{"formula": "wakefieldite (cerium orthovanadate)", "case": "absolute temperature 300 K", "xc": "r2SCAN+U", "50% quantile of the κL-weighted phonon frequency distribution for a 100 nm grain size [cm-1]": 72, "90% quantile of the κL-weighted phonon frequency distribution for a 100 nm grain size [cm-1]": 233}
{"formula": "BaAs₂O₆", "sg": "P-31m, No. 162", "case": "absolute temperature 600 K", "xc": "r2SCAN", "50% quantile of the κL-weighted phonon frequency distribution for a 100 nm grain size [cm-1]": 118, "90% quantile of the κL-weighted phonon frequency distribution for a 100 nm grain size [cm-1]": 377}
{"formula": "gallium aluminum nitride (GaAl₂N₃)", "sg": "Cc, No. 9", "case": "absolute temperature 600 K", "xc": "r2SCAN", "50% quantile of the κL-weighted phonon frequency distribution for a 100 nm grain size [cm-1]": 146, "90% quantile of the κL-weighted phonon frequency distribution for a 100 nm grain size [cm-1]": 371}
{"formula": "nickel(II) niobate (NiNb₂O₆)", "sg": "P321, No. 150", "case": "absolute temperature 300 K", "xc": "r2SCAN+U", "50% quantile of the κL-weighted phonon frequency distribution for a 100 nm grain size [cm-1]": 77, "90% quantile of the κL-weighted phonon frequency distribution for a 100 nm grain size [cm-1]": 234}
{"formula": "barium nickel tantalate (Ba₃NiTa₂O₉)", "sg": "P-3m1, No. 164", "case": "absolute temperature 300 K", "xc": "r2SCAN+U", "50% quantile of the κL-weighted phonon frequency distribution for a 100 nm grain size [cm-1]": 101, "90% quantile of the κL-weighted phonon frequency distribution for a 100 nm grain size [cm-1]": 334}
{"formula": "Bi₃(TeO₆)(BO₃)", "sg": "P6₃, No. 173", "case": "absolute temperature 600 K", "xc": "r2SCAN", "50% quantile of the κL-weighted phonon frequency distribution for a 100 nm grain size [cm-1]": 40, "90% quantile of the κL-weighted phonon frequency distribution for a 100 nm grain size [cm-1]": 214}
{"formula": "potassium chromium selenide (KCrSe₂)", "sg": "R-3m, No. 166", "case": "absolute temperature 600 K", "xc": "r2SCAN", "50% quantile of the κL-weighted phonon frequency distribution for a 100 nm grain size [cm-1]": 89, "90% quantile of the κL-weighted phonon frequency distribution for a 100 nm grain size [cm-1]": 148}
{"formula": "lanthanum cobalt indium sulfide (La₃CoInS₇)", "sg": "P6₃, No. 173", "case": "absolute temperature 300 K", "xc": "r2SCAN", "50% quantile of the κL-weighted phonon frequency distribution for a 100 nm grain size [cm-1]": 35, "90% quantile of the κL-weighted phonon frequency distribution for a 100 nm grain size [cm-1]": 96}
{"formula": "CrVO4-type iron(III) phosphate", "case": "absolute temperature 600 K", "xc": "r2SCAN+U", "50% quantile of the κL-weighted phonon frequency distribution for a 100 nm grain size [cm-1]": 113, "90% quantile of the κL-weighted phonon frequency distribution for a 100 nm grain size [cm-1]": 325}
{"formula": "cadmium aluminum bismuth telluride (CdAlBiTe)", "sg": "R3m, No. 160", "case": "absolute temperature 300 K", "xc": "r2SCAN+rVV10", "50% quantile of the κL-weighted phonon frequency distribution for a 100 nm grain size [cm-1]": 42, "90% quantile of the κL-weighted phonon frequency distribution for a 100 nm grain size [cm-1]": 90}
{"formula": "magnesium manganese vanadium oxide (MgMn₂V₂O₈)", "sg": "Amm2, No. 38", "case": "absolute temperature 600 K", "xc": "r2SCAN+U", "50% quantile of the κL-weighted phonon frequency distribution for a 100 nm grain size [cm-1]": 78, "90% quantile of the κL-weighted phonon frequency distribution for a 100 nm grain size [cm-1]": 329}
{"formula": "Ba2Sc2O5", "sg": "Pbam", "case": "at 300 K", "xc": "r2SCAN", "50% quantile of the κL-weighted phonon frequency distribution for a 100 nm grain size [cm-1]": 77, "90% quantile of the κL-weighted phonon frequency distribution for a 100 nm grain size [cm-1]": 347}
{"formula": "P₂Se", "sg": "P2₁/m, No. 11", "case": "absolute temperature 600 K", "xc": "r2SCAN+rVV10", "50% quantile of the κL-weighted phonon frequency distribution for a 100 nm grain size [cm-1]": 86, "90% quantile of the κL-weighted phonon frequency distribution for a 100 nm grain size [cm-1]": 208}
{"formula": "Sr5SnSe6", "sg": "C2/m", "case": "at 300 K", "xc": "r2SCAN+rVV10", "50% quantile of the κL-weighted phonon frequency distribution for a 100 nm grain size [cm-1]": 79, "90% quantile of the κL-weighted phonon frequency distribution for a 100 nm grain size [cm-1]": 143}
{"formula": "inverse spinel copper(II) ferrite", "sg": "Imma, No. 74", "case": "absolute temperature 300 K", "xc": "r2SCAN+U", "50% quantile of the κL-weighted phonon frequency distribution for a 100 nm grain size [cm-1]": 96, "90% quantile of the κL-weighted phonon frequency distribution for a 100 nm grain size [cm-1]": 259}
{"formula": "magnesium aluminum selenide (MgAl₂Se₄)", "sg": "R-3m, No. 166", "case": "absolute temperature 300 K", "xc": "r2SCAN+rVV10", "50% quantile of the κL-weighted phonon frequency distribution for a 100 nm grain size [cm-1]": 81, "90% quantile of the κL-weighted phonon frequency distribution for a 100 nm grain size [cm-1]": 128}
{"formula": "PbFCl-type lanthanum fluoride sulfide", "case": "absolute temperature 300 K", "xc": "r2SCAN", "50% quantile of the κL-weighted phonon frequency distribution for a 100 nm grain size [cm-1]": 83, "90% quantile of the κL-weighted phonon frequency distribution for a 100 nm grain size [cm-1]": 209}
{"formula": "antiperovskite Mg₃BiN", "case": "absolute temperature 600 K", "xc": "r2SCAN", "50% quantile of the κL-weighted phonon frequency distribution for a 100 nm grain size [cm-1]": 84, "90% quantile of the κL-weighted phonon frequency distribution for a 100 nm grain size [cm-1]": 312}
{"formula": "FeSnSbO₆", "sg": "P4₂nm, No. 102", "case": "absolute temperature 300 K", "xc": "r2SCAN+U", "50% quantile of the κL-weighted phonon frequency distribution for a 100 nm grain size [cm-1]": 114, "90% quantile of the κL-weighted phonon frequency distribution for a 100 nm grain size [cm-1]": 257}
{"formula": "ordered Hg₀.₇₅Zn₀.₂₅S", "sg": "P-43m, No. 215", "case": "absolute temperature 300 K", "xc": "r2SCAN+rVV10", "50% quantile of the κL-weighted phonon frequency distribution for a 100 nm grain size [cm-1]": 40, "90% quantile of the κL-weighted phonon frequency distribution for a 100 nm grain size [cm-1]": 214}
{"formula": "cobalt fluorosilicate (CoSiF₆)", "sg": "R-3, No. 148", "case": "absolute temperature 300 K", "xc": "r2SCAN+U", "50% quantile of the κL-weighted phonon frequency distribution for a 100 nm grain size [cm-1]": 77, "90% quantile of the κL-weighted phonon frequency distribution for a 100 nm grain size [cm-1]": 224}
{"formula": "CaNb2O6", "sg": "C2/m", "case": "at 300 K", "xc": "r2SCAN", "50% quantile of the κL-weighted phonon frequency distribution for a 100 nm grain size [cm-1]": 99, "90% quantile of the κL-weighted phonon frequency distribution for a 100 nm grain size [cm-1]": 369}
{"formula": "ordered CuAlTe₁.₅S₀.₅", "sg": "C2, No. 5", "case": "absolute temperature 600 K", "xc": "r2SCAN+rVV10", "50% quantile of the κL-weighted phonon frequency distribution for a 100 nm grain size [cm-1]": 44, "90% quantile of the κL-weighted phonon frequency distribution for a 100 nm grain size [cm-1]": 83}
{"formula": "Ca₂AlSbO₆", "sg": "P2₁/c, No. 14", "case": "absolute temperature 600 K", "xc": "r2SCAN", "50% quantile of the κL-weighted phonon frequency distribution for a 100 nm grain size [cm-1]": 99, "90% quantile of the κL-weighted phonon frequency distribution for a 100 nm grain size [cm-1]": 448}
{"formula": "sodium strontium aluminum phosphide (NaSr₂AlP₃)", "sg": "C2/m, No. 12", "case": "absolute temperature 300 K", "xc": "r2SCAN", "50% quantile of the κL-weighted phonon frequency distribution for a 100 nm grain size [cm-1]": 47, "90% quantile of the κL-weighted phonon frequency distribution for a 100 nm grain size [cm-1]": 219}
{"formula": "lithium manganese tin sulfide (Li₂MnSnS₄)", "sg": "Pc, No. 7", "case": "absolute temperature 300 K", "xc": "r2SCAN", "50% quantile of the κL-weighted phonon frequency distribution for a 100 nm grain size [cm-1]": 52, "90% quantile of the κL-weighted phonon frequency distribution for a 100 nm grain size [cm-1]": 116}
{"formula": "Cu₆WSiS₈", "sg": "P6₃mc, No. 186", "case": "absolute temperature 300 K", "xc": "r2SCAN", "50% quantile of the κL-weighted phonon frequency distribution for a 100 nm grain size [cm-1]": 43, "90% quantile of the κL-weighted phonon frequency distribution for a 100 nm grain size [cm-1]": 61}
{"formula": "ZnSnSbAs", "sg": "R3m, No. 160", "case": "absolute temperature 600 K", "xc": "r2SCAN+rVV10", "50% quantile of the κL-weighted phonon frequency distribution for a 100 nm grain size [cm-1]": 47, "90% quantile of the κL-weighted phonon frequency distribution for a 100 nm grain size [cm-1]": 89}
{"formula": "La₂MgO₂Se₂", "sg": "P-4m2, No. 115", "case": "absolute temperature 600 K", "xc": "r2SCAN", "50% quantile of the κL-weighted phonon frequency distribution for a 100 nm grain size [cm-1]": 83, "90% quantile of the κL-weighted phonon frequency distribution for a 100 nm grain size [cm-1]": 357}
{"formula": "bismuth magnesium palladium oxide (Bi₂MgPdO₆)", "sg": "P2₁/c, No. 14", "case": "absolute temperature 600 K", "xc": "r2SCAN", "50% quantile of the κL-weighted phonon frequency distribution for a 100 nm grain size [cm-1]": 47, "90% quantile of the κL-weighted phonon frequency distribution for a 100 nm grain size [cm-1]": 237}
{"formula": "calcium silver arsenide (CaAgAs)", "sg": "Pnma, No. 62", "case": "absolute temperature 300 K", "xc": "r2SCAN", "50% quantile of the κL-weighted phonon frequency distribution for a 100 nm grain size [cm-1]": 43, "90% quantile of the κL-weighted phonon frequency distribution for a 100 nm grain size [cm-1]": 172}
{"formula": "SrGaAlTe4", "sg": "P4/nbm", "case": "at 300 K", "xc": "r2SCAN+rVV10", "50% quantile of the κL-weighted phonon frequency distribution for a 100 nm grain size [cm-1]": 40, "90% quantile of the κL-weighted phonon frequency distribution for a 100 nm grain size [cm-1]": 95}